| formula | symmetry | case | measured | functional | remark | result |
|---|---|---|---|---|---|---|
| Sn<sub>2</sub>VSe<sub>6</sub> | R-3, No. 148 | - | - | PBEsol+DMFT | not the ground state | computed band gap 0.00 eV |
| ordered ZnTe<sub>0.75</sub>Se<sub>0.25</sub> | Cm, No. 8 | - | - | MACE-MPA-0 (machine-learned potential) | doubtful: this method may have relaxed the cell to another structure than the given one | bulk modulus 13 GPa |
| scheelite strontium tungstate | I4<sub>1</sub>/a, No. 88 | +1.6% axial strain along [110] at fixed cross-section | - | GGA-PBEsol | - | energy relative to the unstrained cell 1.462 meV/atom; uniaxial stress, positive in tension 1.967 GPa |
| AlGa<sub>5</sub>P<sub>5</sub>As | P3m1, No. 156 | - | - | MS0 | - | energy of formation -0.46 eV per atom |
| TaCuO<sub>3</sub> | R-3c, No. 167 | - | - | N12 | - | energy of formation -2.01 eV per atom |
| ZnCuRuV | F-43m, No. 216 | - | - | EV93 | - | density of states within about 0.2 eV of the Fermi level 0.922 states/eV per atom; mean Fermi velocity 2.940 10⁵ m/s; spin polarisation near the Fermi level 19.06 %; largest spin moment on one atom 0.836 μB |
| Al<sub>3</sub>CuAgLa | P-6m2, No. 187 | in the LaAgCuZn<sub>3</sub> lattice | - | SCAN+rVV10 | - | density of states within about 0.2 eV of the Fermi level 0.249 states/eV per atom |
| Zn<sub>3</sub>La | Pmmn, No. 59 | in the LaAl<sub>3</sub> lattice | - | r²SCAN | - | density of states within about 0.2 eV of the Fermi level 0.756 states/eV per atom |
| NiCuBa<sub>2</sub>O<sub>4</sub> | C2/m, No. 12 | biaxially strained by -2% in the (001) plane | - | GW (G0W0@r2SCAN) | - | computed band gap 2.06 eV |
| ullmannite-type BiIrS | - | - | - | HSE | - | computed smallest direct gap 1.786 eV |
| Zr<sub>3</sub>MgAs | Pm-3m, No. 221 | - | - | DFT-LDA | without LO-TO splitting | top optical phonon 401 cm⁻¹ |
| AlGaSSe<sub>2</sub> | Cc, No. 9 | biaxially strained by -4.5% in the (001) plane | - | PET-MAD-S 1.6 (machine-learned potential) | - | energy relative to the unstrained cell 31.71 meV/atom; mean in-plane stress, positive in tension -5.275 GPa |
| Al<sub>3</sub>BP<sub>2</sub>As<sub>2</sub> | Pmm2, No. 25 | - | - | HSE | - | computed band gap 1.47 eV |
| 4H-silicon carbide | - | at 10 GPa | SiC (cubic, F-43m) at ambient pressure: smallest direct gap 6.0 eV (300 K) | r²SCAN | - | computed smallest direct gap 3.817 eV |
| MnHfSc<sub>2</sub> | P4/mmm, No. 123 | - | - | GGA-PBEsol | - | lowest optical phonon at the zone centre (negative if imaginary) 96.58 cm⁻¹ |
| In<sub>2</sub>VZr<sub>3</sub>C<sub>2</sub> | P3m1, No. 156 | - | - | optB86b-vdW | - | density of states within about 0.2 eV of the Fermi level 0.409 states/eV per atom |
| Pd<sub>2</sub>PtTi | P4/mmm, No. 123 | - | - | HSE12 | doubtful: the average over energy may be far from the value at the Fermi level itself, and can even change the other way | density of states within about 0.2 eV of the Fermi level 0.130 states/eV per atom |
| ScSr<sub>2</sub>O<sub>3</sub>H | I4mm, No. 107 | - | - | r²SCAN | - | energy of formation -2.82 eV per atom |
| NiFeZrSi<sub>2</sub> | I-4m2, No. 119 | - | - | MACE-MPA-0 (machine-learned potential) | - | volume 13.8 Å³ per atom |
| CuGe<sub>2</sub>Bi<sub>3</sub> | Imm2, No. 44 | - | - | vdW-DF2 | - | volume 35.5 Å³ per atom |
| SrAg2GaIn | Imm2 | - | - | r²SCAN | - | density of states within about 0.2 eV of the Fermi level 0.419 states/eV per atom; Drude plasma energy (mean over directions) 5.215 eV; resistivity times mean free path, ρλ (mean over directions) 15.80 10⁻¹⁶ Ω m² |
| ReNi2 | Cmcm | - | - | SevenNet-0 (machine-learned potential) | - | volume 12.1 Å³ per atom |
| Zn<sub>3</sub>Hg<sub>2</sub>S<sub>2</sub>Se<sub>3</sub> | R3m, No. 160 | - | - | r2SCAN50 | - | computed band gap 3.32 eV |
| AlMoO<sub>4</sub> | Cmmm, No. 65 | in the MoInO<sub>4</sub> lattice | - | PBEsol+SOC | - | net moment 0.17 μB per atom |